Computed values

formula, case, functional, remark, result
HCl on Rh(111) with 6.0 preadsorbed Cl atoms per nm², surface cell area 1.01 nm², RPBE//rev-vdW-DF2, the same calculation in rev-vdW-DF2 missed its lab check on clean surfaces, adsorption energy E_ads (negative = bound) 0.13 eV; change in adsorption energy relative to the clean surface (positive = weaker binding) -0.03 eV
HCl/β-Si3N4(0001) with 6.0 NH2 and 6.0 NH per nm², molecularly adsorbed at 0.67 per nm², CCSD(T)-corrected RPA+rSE//r2SCAN+rVV10, "not checked against measurements; at best metastable, as a reacted form is lower in r2SCAN+rVV10", adsorption energy (negative if bound) -0.13 eV
"CHF3 on 1L h-BN, free-standing", molecularly adsorbed at 0.74 per nm², ωB97M-V//r2SCAN+rVV10, not checked against measurements, adsorption energy (negative if bound) -0.22 eV
hydroxylated monoclinic HfO2(-111) (2.3 terminal OH and 2.3 bridging OH per nm²) with adsorbed HfCl4, molecularly adsorbed at 0.76 per nm², rev-vdW-DF2//r2SCAN+rVV10, "not checked against measurements; partly dissociated, with a bond stretched by over 18%; at best metastable, as a reacted form is lower in r2SCAN+rVV10; a bond of the surface opens", adsorption energy (negative if bound) -2.65 eV
SiI3CH3 adsorbed on Si-terminated C49-TiSi2(021) (axes a < c < b), -, r2SCAN+rVV10//rev-vdW-DF2, the same calculation in rev-vdW-DF2 missed its lab check, "adsorption energy E_ads (negative = bound) -0.53 eV; energy of formation from CH4(g), SiH4(g), HI(g) and H2(g) -2.56 eV"
"Ru(EtCp)2 adsorbed on TiN(111), with a full layer of O in the places of the next N", "coverage 0.68 per nm², intact", vdW-DF2, not checked against measurements; an idealized termination; a bond of the surface opens, adsorption energy (negative if bound) -1.50 eV
"TaCl5 adsorbed on CH3-terminated Si(111), with one CH3 on each top Si atom", molecularly adsorbed at 0.87 per nm², rev-vdW-DF2//r2SCAN+rVV10, "not checked against measurements; the gap nearly closes, so it's sensitive to the cell and method", adsorption energy (negative if bound) -0.35 eV
CoCp2 adsorbed on Co(0001), -, optB88-vdW//rev-vdW-DF2, the same calculation in rev-vdW-DF2 missed its lab check, "adsorption energy E_ads (negative = bound) -1.44 eV; ΔEf (vs. Co(s), CH4(g), H2(g)) 10.92 eV"
HI on the Ru/Si-terminated CsCl-type RuSi(110) surface, -, optB88-vdW//rev-vdW-DF2, the same calculation in rev-vdW-DF2 missed its lab check, adsorption energy E_ads (negative = bound) -0.55 eV
SiH3I adsorbed on Si-terminated tetragonal WSi2(112), -, optB88-vdW//rev-vdW-DF2, the same calculation in rev-vdW-DF2 missed its lab check, "adsorption energy E_ads (negative = bound) -0.54 eV; formation energy relative to SiH4(g), HI(g) and H2(g) -1.21 eV"
CO on Ir(111) bearing a (2×2) quarter layer of O at fcc sites, molecularly adsorbed at 0.98 per nm², RPBE, not checked against measurements, adsorption energy (negative if bound) -1.75 eV
Br* on Si-terminated TaSi2(10-12) (* = surface-bound atom), -, rev-vdW-DF2, this method missed its lab check, adsorption energy E_ads (negative = bound) -3.16 eV; formation energy relative to HBr(g) and H2(g) -1.48 eV